DFT results

Cs2PbCl5Br (I4mm); PET-OMat-S+D3(BJ) (machine-learned potential); lowest optical phonon at the zone centre (negative if imaginary) 35.89 cm⁻¹
In2SnS (I-42d), +1.5% uniaxial strain along [110]; r2SCAN; lowest optical phonon at the zone centre (negative if imaginary) 42.92 cm⁻¹
CaNi2AgZn2 (P-3m1); HSE06; lowest optical phonon at the zone centre (negative if imaginary) 85.67 cm⁻¹
Pb3Sn3SeS5 (Cm), +1.5% biaxial strain in the (100) plane; MACE-MPA-0 (machine-learned potential); lowest optical phonon at the zone centre (negative if imaginary) 35.71 cm⁻¹